Calculated properties

perovskite-type BaTiO₃ in which neodymium replaces 6 of the barium atoms and aluminum replaces 6 of the titanium atoms in 8 formula units, one quasi-random cell, stress-free, space group Ama2, pseudocubic axes a ≤ b ≤ c; PBEsol on r2SCAN+rVV10 geometries (remark: not checked against measurements); mean Born effective charge Z*_aa of Al: 2.96 e; ⟨Z*_bb⟩ of Al: 3.24 e; average Born effective charge of Al along the c axis: 3.24 e; mean Born effective charge Z*_aa of Ti: 6.65 e; ⟨Z*_bb⟩ of Ti: 5.36 e; average Born effective charge of Ti along the c axis: 5.36 e
TS3 (TaO(OH)₂-OTaO(OH)₂ + H₃PO₄, Ta–O cleavage path, Ta₂O₅ cluster model, aq.), 6 further explicit waters, etchant at 1 mol/L, a path on which the metal first binds the new group; at this point: H transfer; B3LYP-D4/C-PCM; Ta–O distance to the leaving group: 2.247 Å; magnitude of the imaginary wavenumber: 582 cm-1
B1-phase GaN with Li occupying 12.5% and Si occupying 25% of cation sites, fully relaxed, single Ga₃₀Si₁₂Li₆N₄₈ SQS; r2SCAN+rVV10; crystal volume per cation-sublattice site: 17.88 Å^3
aqueous-phase Ge–H bond breaking by the NH₂O⁻ ion in GeH₂(GeH₃)-H (a molecular model of germanium), 3 additional explicit water molecules, 1 M etchant, associative pathway, not the lowest path found; PBE0-D3(BJ)/SMD//B3LYP-D4 (remark: this method missed its lab check; ωB97M-V's barriers for Ge and SiGe are far above those from measured etch rates); effective activation Gibbs energy at 25 °C (maximum rise above the lowest preceding minimum, reactants included): 120.4 kJ mol⁻¹